ordered Ge1.5Sn1.5C in R3m | PBE | E_f: 0.5 eV atom⁻¹
Hf1 O8 Sn2 Ti1 in P3m1, +0.5% uniaxial deformation along [0001] | PBE | avg. transverse strain ε_T: -0.198 %